DFT results

| crystal | case | theory | remark | result |
|---|---|---|---|---|
| amorphous In-Ga-Zn oxide (In:Ga:Zn = 3:2:1) | O atom (bonded to 2 In and 2 Ga at 1.91 to 2.41 Å), defect-free, quenched sample 8 | LAK on r2SCAN geometries | such values missed their lab check; a learned potential made the glass | quadrupole coupling C_Q of ¹⁷O 2.89 MHz |
| α-tellurium dioxide | Pd_Te defect | r2SCAN | this charge state isn't settled | Bader charge of the Pd atom (defect charge +4) 1.35 e; Bader charge of the Pd atom (defect charge +3) 1.25 e; Bader charge of the Pd atom (defect charge +1) 1.20 e; Bader charge of the Pd atom (defect charge 0) 1.43 e; Bader charge of the Pd atom (defect charge -1) 1.16 e; Bader charge of the Pd atom (defect charge -2) 0.92 e |
| isolated Co adatom on Cu(100) whose top layer contains Zn at a fraction of 1/4 | - | r2SCAN+rVV10 | this method missed its lab check on metal adatoms; the added element's arrangement is assumed | adsorption energy from the free atom (negative if bound) -3.380 eV |
| the reaction Ir(EtCp)(cod)* + H* → Ir(cod)* + EtCpH* on Ir(211) precovered with 5.5 H per nm² | 1.82 nm² cell, EtCpH: 1-ethylcyclopentadiene, cod: 1,5-cyclooctadiene | RPBE//rev-vdW-DF2 | the barrier may be far too high, as the path may not begin at the reactant's lowest pose; the clean surface's value is doubtful; the barrier may be too low, as DFT didn't follow the whole path; the clean surface was searched harder than the layer; only an estimate, as no saddle converged; the clean surface's cell may differ in width | energy of the transition state less that on the clean surface, both relative to the gas 1.73 eV |